Simulation summary

monoclinic Ga₂O₃, cobalt at the gallium position, charge +1, spin 1/2, on the Ga site with 6 O at a mean 2.00 Å, about Cs symmetry, nucleus: O with 1 Co at 1.87 Å and 2 Ga at 1.87 to 1.99 Å, 1.87 Å from the atom with the most spin, mean of 2 alike by DD-PBE0 on HSE06 geometries -> a_iso(¹⁷O) -2.48 MHz, oxygen-17 anisotropic hyperfine constant b, defined by A∥ = a + 2b 10.2 MHz, net spin within the atom's Voronoi cell -0.027 electrons
monoclinic HfO₂ in P2₁/c, complex formed by nitrogen at the oxygen position and nitrogen at the oxygen position, charge -1, spin 1/2, on the O site with 4 Hf at a mean 2.20 Å and the O site with 4 Hf at a mean 2.20 Å, about Ci symmetry, nucleus: O with 4 Hf at 2.14 to 2.26 Å, 2.78 Å from the atom with the most spin, mean of 2 alike by DD-PBE0 on HSE06 geometries (remark: this charge is never the stable one) -> a_iso(¹⁷O) -4.21 MHz, oxygen-17 anisotropic hyperfine constant b, defined by A∥ = a + 2b -2.73 MHz, net spin within the atom's Voronoi cell 0.016 electrons
HfSiO4 in I41/amd, vacancy of O next to a vacancy of O, charge -3, spin 1/2, about C1 symmetry, nucleus: O with 1 Si at 1.62 Å and 2 Hf at 2.17 to 2.36 Å, 3.7 Å from the atom with the most spin by HSE -> a_iso(¹⁷O) -13.4 MHz, oxygen-17 anisotropic hyperfine constant b, defined by A∥ = a + 2b -1.65 MHz, net spin within the atom's Voronoi cell 0.030 electrons, net s-electron spin within the atom's projector augmented-wave sphere 0.001 electrons, integrated p spin density inside the atomic PAW sphere 0.006 electrons
alpha-quartz SiO2 in P3221, F on O's site next to a vacancy of O, charge 0, spin 1/2, about C1 symmetry, nucleus: O with 2 Si at 1.62 to 1.65 Å, 1.65 Å from the atom with the most spin, the higher in isotropic coupling's size of 2 such by HSE -> a_iso(¹⁷O) -12.2 MHz, oxygen-17 anisotropic hyperfine constant b, defined by A∥ = a + 2b -9.31 MHz, oxygen-17 quadrupole coupling constant (QCC) -5.33 MHz, asymmetry parameter η 0.38, net spin within the atom's Voronoi cell 0.054 electrons, net s-electron spin within the atom's projector augmented-wave sphere 0.002 electrons
wurtzite ZnO in P63mc, As on O's site, charge +1, spin 1, about C1 symmetry, nucleus: O with 4 Zn at 1.94 to 1.99 Å, 3.3 Å from the atom with the most spin by PBEsol on HSE06 geometries -> a_iso(¹⁷O) -10.6 MHz, oxygen-17 anisotropic hyperfine constant b, defined by A∥ = a + 2b -5.44 MHz, oxygen-17 quadrupole coupling constant (QCC) -0.72 MHz, net spin within the atom's Voronoi cell 0.070 electrons
rutile TiO₂ in P4₂/mnm, titanium-site vacancy, charge -3, spin 1/2, about C1 symmetry, nucleus: O with 3 Ti at 1.94 to 2.00 Å, 2.45 Å from the atom with the most spin by PBEsol on HSE06 geometries (remark: this charge is never the stable one) -> a_iso(¹⁷O) -16.1 MHz, oxygen-17 anisotropic hyperfine constant b, defined by A∥ = a + 2b -25.0 MHz, oxygen-17 quadrupole coupling constant (QCC) 1.58 MHz, net spin within the atom's Voronoi cell 0.159 electrons
alpha-Al₂O₃ in R3̄c, carbon at the oxygen position, charge 0, spin 1, about C2 symmetry, nucleus: O with 4 Al at 1.85 to 2.06 Å, 2.6 Å from the atom with the most spin, mean of 2 alike by r2SCAN on HSE06 geometries (remark: in a test radical the isotropic part was over 25% off the all-electron value) -> a_iso(¹⁷O) -16.3 MHz, oxygen-17 anisotropic hyperfine constant b, defined by A∥ = a + 2b -4.99 MHz
hexagonal La₂O₃, oxygen divacancy, charge -3, spin 3/2, on the O site with 4 La at a mean 2.39 Å and the O site with 4 La at a mean 2.39 Å, about C2h symmetry, nucleus: O with 4 La at 2.33 to 2.44 Å, 4.6 Å from the atom with the most spin, mean of 4 alike by PBEsol on HSE06 geometries (remark: the ground state is unsure) -> a_iso(¹⁷O) -0.15 MHz, oxygen-17 anisotropic hyperfine constant b, defined by A∥ = a + 2b -0.44 MHz, net spin within the atom's Voronoi cell 0.035 electrons
bixbyite In₂O₃, indium-site vacancy, charge +1, spin 1, on the In site with 6 O at a mean 2.19 Å, about C1 symmetry, nucleus: O with 3 In at 2.07 to 2.13 Å, 2.98 Å from the atom with the most spin by DD-PBE0 on HSE06 geometries (remark: a lower, rearranged state exists; the state is in doubt) -> a_iso(¹⁷O) -2.93 MHz, oxygen-17 anisotropic hyperfine constant b, defined by A∥ = a + 2b -2.88 MHz, oxygen-17 quadrupole coupling constant (QCC) 5.52 MHz, net spin within the atom's Voronoi cell 0.036 electrons
monoclinic ZrO₂ in P2₁/c, carbon at the oxygen position, charge +1, spin 1/2, on the O site with 3 Zr at a mean 2.09 Å, about C1 symmetry, nucleus: O with 4 Zr at 2.16 to 2.29 Å, 2.65 Å from the atom with the most spin by PBEsol on HSE06 geometries (remark: this charge is never the stable one) -> a_iso(¹⁷O) -8.18 MHz, oxygen-17 anisotropic hyperfine constant b, defined by A∥ = a + 2b -4.70 MHz, oxygen-17 quadrupole coupling constant (QCC) -1.00 MHz, net spin within the atom's Voronoi cell 0.030 electrons
Si₂N₂O in Cmc2₁, complex formed by hydrogen at an interstitial site and nitrogen on the oxygen site, charge -1, spin 1/2, about Cs symmetry, nucleus: O with 2 Si at 1.62 to 1.63 Å, 3.81 Å from the atom with the most spin, mean of 2 alike by PBEsol on HSE06 geometries (remark: this charge is never the stable one) -> a_iso(¹⁷O) -16.6 MHz, oxygen-17 anisotropic hyperfine constant b, defined by A∥ = a + 2b -0.27 MHz, oxygen-17 quadrupole coupling constant (QCC) -5.11 MHz, net spin within the atom's Voronoi cell 0.005 electrons
rutile GeO₂, copper at the germanium position, charge -1, spin 1, about D2h symmetry, nucleus: O with 3 Ge at 1.89 Å, 4.35 Å from the atom with the most spin, mean of 2 alike by HSE -> a_iso(¹⁷O) -3.86 MHz, oxygen-17 anisotropic hyperfine constant b, defined by A∥ = a + 2b -1.26 MHz, oxygen-17 quadrupole coupling constant (QCC) 8.01 MHz, asymmetry parameter η 0.13, net spin within the atom's Voronoi cell 0.013 electrons, net s-electron spin within the atom's projector augmented-wave sphere 0.001 electrons
ZnGaInO₄ in P2/m, complex formed by an indium-site vacancy and tungsten at the indium position, Ga and Zn ordered in rows, charge +2, spin 1, on the In site with 6 O at a mean 2.19 Å and the In site with 6 O at a mean 2.19 Å, about C2 symmetry, nucleus: O with 2 Ga at 1.90 Å and 1 Zn at 1.99 Å, 2.85 Å from the atom with the most spin, mean of 2 alike by HSE -> a_iso(¹⁷O) -1.89 MHz, oxygen-17 anisotropic hyperfine constant b, defined by A∥ = a + 2b -2.39 MHz, oxygen-17 quadrupole coupling constant (QCC) 5.13 MHz, asymmetry parameter η 0.32, net spin within the atom's Voronoi cell 0.024 electrons, net s-electron spin within the atom's projector augmented-wave sphere 0.001 electrons
cubic Y2O3 in Ia-3, interstitial H, charge 0, spin 1/2, about C3 symmetry, nucleus: O with 4 Y at 2.26 to 2.32 Å and 1 H at 2.51 Å, 2.51 Å from the atom with the most spin, mean of 3 alike by HSE (remark: this charge is never the stable one) -> a_iso(¹⁷O) -13.2 MHz, oxygen-17 anisotropic hyperfine constant b, defined by A∥ = a + 2b -8.56 MHz, oxygen-17 quadrupole coupling constant (QCC) -1.00 MHz, asymmetry parameter η 0.52, net spin within the atom's Voronoi cell 0.048 electrons, net s-electron spin within the atom's projector augmented-wave sphere 0.002 electrons